| Crystal | Case | Method | Remark | Result |
|---|---|---|---|---|
| Mo(110) (clean surface) | reaction Si(OH)(OtBu)3 → Si(OtBu)3* + OH* (Si(OH)(OtBu)3 = tris(tert-butoxy)(hydroxy)silane) at a full inhibitor layer of aniline (bound by aniline → C6H6N* + ½ H2; 2.6 per nm²), at a gas pressure of 10 Pa, in a 1.54 nm² simulation cell | transition-state theory on rev-vdW-DF2//r2SCAN+rVV10 | not checked against measurements; an unconfirmed saddle; the inhibitors move aside, over an unknown barrier; with estimated vibrations | log10[k(250 °C)/s⁻¹] for the adsorbed precursor state reacting -17.6 |
| amorphous Si3N4 with surface densities of 4.3 NH2 and 4.3 NH per nm² | reaction C8H18O3P* + H2 → OctPO3H2 + H* at a full inhibitor layer of octylphosphonic acid (bound by OctPO3H2 + NH2* → PC8H18O3* + NH3; 4.3 per nm²), at a gas pressure of 10 Pa, in a 1.16 nm² simulation cell | transition-state theory on HSE06-D3(BJ)//r2SCAN+rVV10 | r2SCAN+rVV10 missed its lab check on layers' densities and losses; its edge-sharing tetrahedra may be unusually reactive; one patch of a glass that a learned potential made; the slab has a lower form | base-10 logarithm of the per-site net rate in s⁻¹ at 150 °C, assuming no competing reactions -29.0; base-10 logarithm of the per-site net rate in s⁻¹ at 250 °C, assuming no competing reactions -22.8; base-10 logarithm of the per-site net rate in s⁻¹ at 350 °C, assuming no competing reactions -18.6; base-10 logarithm of the per-site net rate in s⁻¹ at 450 °C, assuming no competing reactions -15.6 |
| clean TiN(100) | reaction [C6H3N3]H* + RuO4 → [C6H3N3]ORuO2(OH)* at a full inhibitor layer of benzotriazole (bound by benzotriazole → C6H4N3* + ½ H2; 5.0 per nm²), less one molecule per cell,, at a gas pressure of 10 Pa, in a 1.78 nm² simulation cell | transition-state theory on r2SCAN+rVV10 | not checked against measurements; the adsorbed precursor is ionized, so this holds only at about one per cell; with estimated vibrations | log10 of the forward prefactor in s⁻¹ at 250 °C, with the adsorbed state as the initial state 10.8; log10[k(250 °C)/s⁻¹] for the adsorbed precursor state reacting 1.6 |
| clean (001) surface of C54-type TiSi2 | reaction Hf(NMe2)4 → C8H23HfN4* + H* (by C-H scission; Hf(NMe2)4 = tetrakis(dimethylamido)hafnium) at a full inhibitor layer of butanethiol (bound by BuSH → C4H9S* + H*; 5.1 per nm²), at a gas pressure of 10 Pa, in a 1.57 nm² simulation cell | transition-state theory on optB88-vdW//r2SCAN+rVV10 | not checked against measurements; a higher saddle may lie on the way; an unconfirmed saddle; the slab has a lower form; with estimated vibrations | log10[k(250 °C)/s⁻¹] for the adsorbed precursor state reacting -22.2; log10 of the reaction probability per impingement at T = 250 °C -34.9 |
| wurtzite-type CoO(0001) surface with a bridging OH coverage of 5.7 nm⁻² (model of the native oxide of Co) | reaction Ru(tmm)(CO)3 → C7H5O3Ru* + H* (by C-H scission, and then H2O leaves to the gas; Ru(tmm)(CO)3 = tricarbonyl(trimethylenemethane)ruthenium) at a full inhibitor layer of aniline (bound by aniline + OH* → C6H6N* + H2O; 3.6 per nm²), 1.40 nm² supercell | optB88-vdW//r2SCAN+rVV10 | not checked against measurements; from a constrained structure, not a true saddle; this method nearly closes the oxide's gap | transition-state energy relative to the separated reactants 1.03 eV; activation barrier relative to the adsorbed state 1.84 eV; ΔE‡ shift of the TS level by the inhibitor (inhibited − uninhibited, best site on each) 0.83 eV |
| Cu(111) (clean surface) | reaction C4H7O2* → C3H7* + CO2 at a full inhibitor layer of butanoic acid (bound by nPrCOOH → C4H7O2* + ½ H2; 6.1 per nm²), 1.48 nm² supercell | RPBE//r2SCAN+rVV10 | r2SCAN+rVV10 missed its lab check on layers' densities and losses | activation energy (E_act) 3.33 eV; overall reaction energy to the desorbed, non-interacting products 1.27 eV |
| dimerized Si(100)-(2×1) slab bearing one NH2 per dimer along one side of the row and one H per dimer along the other | MoO2Cl2 adsorbed, at a gas pressure of 10 Pa, in a 1.18 nm² simulation cell | transition-state theory on optB88-vdW//r2SCAN+rVV10 | not checked against measurements | log10 of the equilibrium fractional coverage by the intact molecule at 250 °C, ignoring reactions -4.2 |
| hydroxylated hexagonal La2O3(0001), with 10.0 OH per nm² | reaction HfCl4 → HfCl3* + Cl* at a full inhibitor layer of butanethiol (bound by BuSH + OH* → C4H9S* + H2O; 5.8 per nm²), less one molecule per cell,, 1.20 nm² cell, gas at 10 Pa | transition-state theory on optB88-vdW//r2SCAN+rVV10 | not checked against measurements; from a constrained structure, not a true saddle; other bonds change too; the inhibitors move aside, over an unknown barrier; the slab has a lower form; the surface has many forms, and lower ones may exist; the top may be a constrained point on the way into the layer; with estimated vibrations | log10[k(250 °C)/s⁻¹] for the adsorbed precursor state reacting 4.3 |
| W(110) (clean surface) | reaction [C6H5N]H* + HfCl4 → [C6H5N]HfCl3* + HCl at a full inhibitor layer of aniline (bound by aniline → C6H6N* + ½ H2; 2.7 per nm²), less one molecule per cell,, 1.48 nm² supercell | optB88-vdW//r2SCAN+rVV10 | not checked against measurements; from a constrained structure, not a true saddle | transition-state energy relative to the separated reactants -1.17 eV; activation barrier relative to the adsorbed state 1.16 eV |
| Ru(0001) (clean surface) | reaction C2H5S* → C2H5* + S* at a full inhibitor layer of diethyl sulfide (bound by Et2S → C2H5S* + C2H5*; 2.5 per nm²), 1.57 nm² supercell | transition-state theory on r2SCAN+rVV10 | this method missed its lab check on layers' densities and losses; the loss may only thin the layer; the product can fall back, so it assumes a further step that takes 1 s; the products may lie far above their lowest places; with estimated vibrations | base-10 logarithm of the per-site net rate in s⁻¹ at 150 °C, assuming no competing reactions 5.4; base-10 logarithm of the per-site net rate in s⁻¹ at 250 °C, assuming no competing reactions 4.3; base-10 logarithm of the per-site net rate in s⁻¹ at 350 °C, assuming no competing reactions 3.6; base-10 logarithm of the per-site net rate in s⁻¹ at 450 °C, assuming no competing reactions 3.1 |
| amorphous SiO2 with 4.1 OH per nm² | reaction O-H* + AlH3(NMe3) → O-AlH2(NMe3)* + H2 (AlH3(NMe3) = trihydrido(trimethylamine)aluminium) at a full inhibitor layer of (dimethylamino)trimethylsilane (bound by SiMe3(NMe2) + H* → SiC3H9* + C2H7N; 2.8 per nm²), less one molecule per cell,, 1.45 nm² cell, gas at 10 Pa | transition-state theory on r2SCAN+rVV10 | not checked against measurements; one patch of a glass that a learned potential made; the slab has a lower form; with estimated vibrations | log10 of the forward prefactor in s⁻¹ at 250 °C, with the adsorbed state as the initial state 11.3; log10[k(250 °C)/s⁻¹] for the adsorbed precursor state reacting 4.8 |
| amorphous HfO2 with 6.7 OH per nm² | reaction MoCl5 → MoCl4* + Cl* at a full inhibitor layer of acetylacetone (enol) (bound by Hacac + OH* → C5H7O2* + H2O; 3.3 per nm²), 1.19 nm² cell | HSE06-D3(BJ)//r2SCAN+rVV10 | not checked against measurements; in the adsorbed product the ligand only bridges to the surface; one patch of a glass that a learned potential made | reaction energy with the products still adsorbed, referenced to the separated reactants 0.16 eV |
| Si(100)-(2×1), with one NH2 and one H on each dimer, and every NH2 on the same side of the row versus amorphous SiO2 with 4.1 OH per nm² | initial uptake of bis(cyclopentadienyl)ruthenium with no inhibitor, precursor at 10 Pa | transition-state theory on r2SCAN+rVV10 (no better than guessing on published processes) | this method missed its lab check on sticking probabilities; first steps on ideal surfaces, not a film's selectivity; one patch of a glass that a learned potential made; the slab has a lower form; this approach missed its lab check on selectivity; uptake on nitrided Si may be too high | decimal logarithm of the uptake rate on nitridated Si relative to that on SiO2 at 150 °C -4.2; decimal logarithm of the uptake rate on nitridated Si relative to that on SiO2 at 250 °C -4.0; decimal logarithm of the uptake rate on nitridated Si relative to that on SiO2 at 350 °C -3.9 |
| MoOF4-reacted amorphous MoO3 (4.1 OH/nm², molybdenum native-oxide model), i.e. after O-H* + MoOF4 → O-MoOF3* + HF | reaction MoOF3* + H2 → MoHOF2* + HF, 1.46 nm² supercell | optB88-vdW//r2SCAN+rVV10 | not checked against measurements; one patch of a glass that a learned potential made; the precursor's own reaction is doubtful | overall energy change of reaction from isolated reactants to isolated products 1.19 eV |
| amorphous TiO2 with 4.1 OH per nm², carrying the product of O-H* + Ru(cymene)(chd) → O-Ru(cymene)(chd·H)* | H2 adsorbed, 1.46 nm² cell | rev-vdW-DF2//r2SCAN+rVV10 | not checked against measurements; one patch of a glass that a learned potential made | energy change on adsorption of the intact molecule (negative if bound) -0.08 eV |
| Co(0001) (clean surface) | reaction C4H10O3P* + H2 → BuPO3H2 + H* at a full inhibitor layer of butylphosphonic acid (bound by BuPO3H2 → PC4H10O3* + ½ H2; 5.4 per nm²), 1.47 nm² supercell | RPBE//r2SCAN+rVV10 | r2SCAN+rVV10 missed its lab check on layers' densities and losses | transition-state energy relative to the separated reactants 1.23 eV; maximum activation energy from any minimum along the reaction path 0.59 eV; reaction energy with the products still adsorbed, referenced to the separated reactants 0.43 eV; overall energy change of reaction from isolated reactants to isolated products -1.90 eV; gaseous product desorption energy -2.33 eV |
| disordered RuO2 on Ru(0001) with an OH density of 3.8 nm⁻² (ruthenium native-oxide model) | reaction O-H* + HfCpCl3 → O-Hf(C5H5)Cl2* + HCl (HfCpCl3 = trichloro(cyclopentadienyl)hafnium), 1.57 nm² supercell | r2SCAN+rVV10 | this method missed its lab check on barriers; a higher saddle may lie on the way; one patch of a glass that a learned potential made; other bonds change too | transition-state energy relative to the separated reactants -0.57 eV |
| product state of O-H* + Mo(C6H6)2 → O-Mo(C6H6)(C6H6·H)* on amorphous Ta2O5 with 4.7 OH per nm² | reaction Mo(C6H6)(C6H6·H)* + H2 → MoH(C6H6)* + C6H6·H2, at a gas pressure of 10 Pa, in a 1.27 nm² simulation cell | transition-state theory on r2SCAN+rVV10 | not checked against measurements; a barrierless path may exist; a higher saddle may lie on the way; a lower path may exist; an unconfirmed saddle; one patch of a glass that a learned potential made; the slab has a lower form; with estimated vibrations | log10 of the forward prefactor in s⁻¹ at 250 °C, with the adsorbed state as the initial state 11.5 |
| Cu2O(100) with 5.6 bridging OH per nm² (a model of copper's native oxide), carrying the product of O-H* + MoOCl4 → O-MoOCl3* + HCl | H2 adsorbed, 1.43 nm² cell | r2SCAN+rVV10 | the precursor's own reaction is doubtful | d_min(H_mol–H_surf) 2.21 angstrom; adsorbate net charge from Bader analysis 0.00 e |
| amorphous WO3 with 4.1 OH per nm² (a model of tungsten's native oxide), carrying the product of O-H* + Ru(EtCp)(NC4H4) → O-Ru(EtCp)* + pyrrole | reaction Ru(EtCp)* + H2 → RuH* + EtCpH, 1.46 nm² supercell | r2SCAN+rVV10 | not checked against measurements; a structure isn't fully relaxed; one patch of a glass that a learned potential made; the reference surface relaxed to a lower form | overall energy change of reaction from isolated reactants to isolated products 3.84 eV; gaseous product desorption energy 3.53 eV |
| hydroxylated monoclinic ZrO2(-111), with 4.5 bridging OH per nm², carrying the product of O-H* + Ru(EtCp)(dmpd) → O-Ru(EtCp)* + Hdmpd | H2 adsorbed, at a gas pressure of 10 Pa, in a 1.33 nm² simulation cell | transition-state theory on ωB97M-V//r2SCAN+rVV10 | not checked against measurements; includes a rearrangement of the surface | log10 of the equilibrium fractional coverage by the intact molecule at 250 °C, ignoring reactions -9.1 |
| amorphous Al2O3 with 7.2 OH per nm² | reaction O-H* + Hf(OiPr)4 → O-Hf(OiPr)3* + iPrOH (Hf(OiPr)4 = tetraisopropoxohafnium), 2.22 nm² cell | HSE06-D3(BJ)//r2SCAN+rVV10 | r2SCAN+rVV10 missed its lab check on barriers; a lower path may exist; one patch of a glass that a learned potential made; the slab has a lower form | transition-state energy relative to the separated reactants -2.30 eV |
| 4H-SiC(0001) with 1 ML of H (one atop each surface Si) | reaction Si-H* + Hf(MeCp)2Me(OMe) → Si-Hf(MeCp)2(OMe)* + CH4 (Hf(MeCp)2Me(OMe) = methoxo(methyl)bis(methylcyclopentadienyl)hafnium), at a gas pressure of 10 Pa, in a 0.98 nm² simulation cell | transition-state theory on r2SCAN+rVV10 | this method missed its lab check on sticking probabilities; a lower path may exist; on the hexagonally stacked one of this polytype's two terraces | base-10 logarithm of the per-site net rate in s⁻¹ at 150 °C, assuming no competing reactions -24.6; base-10 logarithm of the per-site net rate in s⁻¹ at 250 °C, assuming no competing reactions -20.4; base-10 logarithm of the per-site net rate in s⁻¹ at 350 °C, assuming no competing reactions -17.5; base-10 logarithm of the per-site net rate in s⁻¹ at 450 °C, assuming no competing reactions -15.4 |
| bare TaN(100), cubic phase, distorted | reaction SiMe3(NMe2) → SiMe3* + NMe2* (SiMe3(NMe2) = (dimethylamino)trimethylsilane), 1.54 nm² supercell | optB88-vdW//r2SCAN+rVV10 | r2SCAN+rVV10 missed its lab check on barriers; a structure isn't fully relaxed; its electronic state is in doubt; the ideal slab's distortion is peculiar to this cell; the saddle may be that of another motion | activation barrier relative to the adsorbed state 0.39 eV; transition-state energy relative to the separated reactants -0.84 eV |
| clean NiAl(110) | HfCl4 adsorbed on a full inhibitor layer of butanethiol (bound by BuSH → C4H9S* + ½ H2; 6.5 per nm²), 0.92 nm² supercell | optB88-vdW//r2SCAN+rVV10 | not checked against measurements | energy change on adsorption of the intact molecule (negative if bound) -0.45 eV |